DFT results

According to PBEsol, Ca3IrAl3Si2 [P-62m] (remark: doubtful) has a D(E) averaged from about 0.2 eV below to about 0.2 eV above EF of 0.686 states/eV per atom.
According to HSE06, FeIrPt6 [I4/mmm] has a D(E) averaged from about 0.2 eV below to about 0.2 eV above EF of 0.425 states/eV per atom, a degree of spin polarisation around EF of 9.81 % and a largest single-site spin moment (m_max) of 3.806 Bohr magnetons.
At the r²SCAN level, the (101) surface of RuRh4Al5 [P4/mmm] (5.8 Å film) shows a D(E) averaged from about 0.2 eV below to about 0.2 eV above EF of 0.571 states/eV per atom.
According to HSE12s, SrCu2As2 [P4/nmm] has a D(E) averaged from about 0.2 eV below to about 0.2 eV above EF of 0.285 states/eV per atom.
According to vdW-DF-C09, Mn [Pm-3n] has a D(E) averaged from about 0.2 eV below to about 0.2 eV above EF of 1.669 states/eV per atom.
At the LDA level, a (10-11)-oriented surface of Be2Zr [P6/mmm] (9.2 Å film) shows a D(E) averaged from about 0.2 eV below to about 0.2 eV above EF of 0.603 states/eV per atom.
At the BLYP level, a (10-10)-oriented surface of PdAu3Cu2In3 [P-62m] (13.2 Å film) (remark: doubtful) shows a D(E) averaged from about 0.2 eV below to about 0.2 eV above EF of 0.312 states/eV per atom.
At the HSE06 level, a (11-20)-oriented surface of MnCo3 [P-6m2] (4.9 Å film) shows a D(E) averaged from about 0.2 eV below to about 0.2 eV above EF of 0.187 states/eV per atom and a degree of spin polarisation around EF of 45.28 %.
At the HSE12s level, a (11-20)-oriented surface of TaVB4 [P6/mmm] (6.1 Å film) shows a D(E) averaged from about 0.2 eV below to about 0.2 eV above EF of 0.153 states/eV per atom.
According to PBEsol, a (100)-oriented surface of Ti2TaNbN4 [I4/mmm] (4.3 Å film) has a D(E) averaged from about 0.2 eV below to about 0.2 eV above EF of 0.696 states/eV per atom.
At the HSE06 level, a (100)-oriented surface of Ti2VC3 [I4/mmm] (6.0 Å film) shows a D(E) averaged from about 0.2 eV below to about 0.2 eV above EF of 0.384 states/eV per atom.
According to PBEsol, a (101)-oriented surface of Ca3Ag2Zn [P4/mmm] (10.3 Å film) has a D(E) averaged from about 0.2 eV below to about 0.2 eV above EF of 0.717 states/eV per atom.